Li2PdP2O7 (Imma, orthorhombic) / HSE / magnetic moment: 0.00 μB/atom
scheelite-type CaMoO4 / r²SCAN+rVV10 / density: 4.34 g/cm³ / cohesive energy: 6.06 eV/atom [measured: density = 4255 kg/m³, or 4.255 g/cm³ (tetragonal 4/m, single crystal)]